DFT results

formula  case  method  remark  result
p(2×2)-O on Ru(0001) at a quarter monolayer in hcp hollows  band of the C-H stretch of CH3 bonded to N (the lower in wavenumber of 2 such; one mode per cell) at the reacting site after the step SiMe3(NMe2) → SiMe3* + NMe2*, 1.0 nm² per periodic cell  DFT (PBEsol)  not checked against measurements; the product may have lower forms  infrared intensity (per cell, field normal to the surface) 0.8 km/mol
hydroxylated (101) face of α-cristobalite SiO2 with 4.9 OH nm⁻² present as single silanols  band of the bend of OH bonded to Hf and Si (one mode per cell) at the reacting site before the step O-Hf(NEtMe)(OH)2* + H2O → O-Hf(OH)3* + HNEtMe (earlier: Hf(NEtMe)4 binds at O-H and loses NEtMe as HNEtMe, then H2O replaces the grafted group's NEtMe with OH, releasing HNEtMe (twice)), 1.6 nm² per periodic cell  DFT (PBEsol)  not checked against measurements; rough, from few k-points  infrared intensity (per cell, summed over both in-plane directions) 300 km/mol